Calculated properties

free-standing HfO₂ slab (parent phase: cubic Fm-3m, orientation: (111), cation layers: 5), 2 H₂O adsorbed on each surface per 44 Å² cell | r2SCAN on r2SCAN+rVV10 geometries (remark: the same calculation in r2SCAN+rVV10 missed its lab check; the film left that phase as it relaxed, and what it became depends on the search; the bare film was held to its symmetry) | adsorption energy per H₂O relative to the bare film (negative if favorable): -1.651 eV
unsupported 8-cation-layer Hf₀.₅Zr₀.₅O₂ (112) slab cleaved from the tetragonal P42/nmc phase, hkl relative to a 3.6 Å × 3.6 Å × 5.2 Å cell, alternating Hf and Zr cation planes, each surface covered with 4 H₂O per 37 Å² cell | r2SCAN on r2SCAN+rVV10 geometries (remark: the same calculation in r2SCAN+rVV10 missed its lab check; it may have no barrier to the lower form; rough, as the bare film leaves this phase; only metastable) | adsorption energy per H₂O relative to the bare film (negative if favorable): -1.228 eV
isolated slab with 4 metal-atom layers built from bulk ferroelectric Pca21 ZrO₂ in the (001) orientation, 2 H₂O added per 27 Å² cell on each of the two surfaces, polar c axis, (+) and (−) faces those of the as-cut slab | r2SCAN+rVV10 (remark: this method missed its lab check; the film left that phase as it relaxed, and what it became depends on the search; rough, as the bare film leaves this phase) | adsorption energy per H₂O relative to the bare film (negative if favorable): -1.564 eV